DFT results

compound; case; functional; remark; log10 of the rate of crossing the barrier in s⁻¹ (from the gas at 1 Torr, per free site, 1100 °C); log10 of the rate of crossing the barrier in s⁻¹ (from the gas at 1 Torr, per free site, 1350 °C); log10 of the rate of crossing the barrier in s⁻¹ (from the gas at 1 Torr, per free site, 1600 °C)
AlN(0001)-2×2, N adatom structure, H-covered; reaction H(g) + H* → H2(g) (abstraction by a radical) at a surface N adatom, surface cell area 1.00 nm²; transition-state theory on rev-vdW-DF2//r2SCAN+rVV10; r2SCAN+rVV10 missed its lab check on barriers; 4.8; 5.0; 5.1